{"formula": "FeNiP2Br2", "sg": "Pm, No. 6", "case": "(001)-plane biaxial strain: -1.2%", "xc": "GGA-PBEsol", "maximum distance from P to its first-shell neighbors [Å]": 2.212, "strain component in the direction normal to (001) [%]": 0.705}
{"formula": "Nb4AsP3", "sg": "Pmm2, No. 25", "xc": "GGA-PBEsol", "maximum distance from P to its first-shell neighbors [Å]": 2.538}
{"formula": "GaAl2BP4", "sg": "Pm", "case": "+2% biaxial strain in the (001) plane", "xc": "GGA-PBE", "maximum distance from P to its first-shell neighbors [Å]": 2.459, "strain component in the direction normal to (001) [%]": -1.651}
{"formula": "Ni2PAs", "sg": "Amm2, No. 38", "case": "(001)-plane biaxial strain: -1.5%", "xc": "GGA-PBEsol", "maximum distance from P to its first-shell neighbors [Å]": 2.362, "strain component in the direction normal to (001) [%]": 1.739}
{"formula": "InGa7PAs7", "sg": "Cm, No. 8", "case": "(001)-plane biaxial strain: +3%", "xc": "GGA-PBE", "maximum distance from P to its first-shell neighbors [Å]": 2.503, "strain component in the direction normal to (001) [%]": -1.757}
{"formula": "WMo4As4P", "sg": "Cm, No. 8", "case": "(001)-plane biaxial strain: +2.4%", "xc": "GGA-PBEsol", "maximum distance from P to its first-shell neighbors [Å]": 2.521, "strain component in the direction normal to (001) [%]": -1.725}
{"formula": "B2NP", "sg": "Cmm2, No. 35", "case": "at 6 gigapascals", "xc": "PBE+D3(BJ)", "maximum distance from P to its first-shell neighbors [Å]": 1.839, "change in cell volume [%]": -13.27}
{"formula": "Pt2InP", "sg": "Pmn21, No. 31", "case": "-1% axial strain in the [001] direction", "xc": "GGA-PBEsol", "maximum distance from P to its first-shell neighbors [Å]": 2.690, "mean transverse strain ε_trans [%]": 0.425}
{"formula": "Ca3PSb", "sg": "Pmm2", "xc": "GGA-PBEsol", "maximum distance from P to its first-shell neighbors [Å]": 2.907}
{"formula": "MnP-type FeP", "sg": "Pnma, No. 62", "case": "(010)-plane biaxial strain: -1%", "xc": "GGA-PBE", "maximum distance from P to its first-shell neighbors [Å]": 2.597, "strain component in the direction normal to (010) [%]": 0.937}
{"formula": "Nb3AsP2", "sg": "C2, No. 5", "case": "(001)-plane biaxial strain: +0.8%", "xc": "r²SCAN", "maximum distance from P to its first-shell neighbors [Å]": 2.602, "strain component in the direction normal to (001) [%]": -0.347}
{"formula": "α-WP2", "case": "-3% axial strain in the [010] direction", "xc": "GGA-PBEsol", "maximum distance from P to its first-shell neighbors [Å]": 2.799, "mean transverse strain ε_trans [%]": 0.587}